Simulation summary

PBEsol ΔSCF on r2SCAN+rVV10 geometries predicts that a Sn atom (bonded to 4 N, and to 2 O of the surface) of intact adsorbed Sn(NMe2)4 on bare monoclinic HfO2(-111) (coverage 0.76 per nm²) (remark: not checked against measurements) has a Sn 3d5/2 CLS relative to Sn with 4 N neighbors in gaseous Sn(N(CH3)2)4 of -0.44 eV.
r2SCAN ΔSCF on r2SCAN+rVV10 geometries predicts that a Sn atom (bonded to 4 Cl) of intact adsorbed SnCl4 on pristine TiN (100) facet (surface concentration Γ = 0.86 nm⁻²) (remark: not checked against measurements) has a XPS chemical shift of Sn 3d5/2 vs. Sn bonded to 4 Cl in SnCl4(g) (adsorbate-free surface work function added) of -5.28 eV, an initial-state Sn 3d5/2 binding energy shift (vs. Sn bound to 4 Cl in gaseous SnCl4, work function of the adsorbate-free surface added) of -2.90 eV and a final-state (FS) term of the Sn 3d5/2 CLS (ref. Sn bound to 4 Cl in SnCl4 gas, adsorbate-free surface WF added) of -2.38 eV.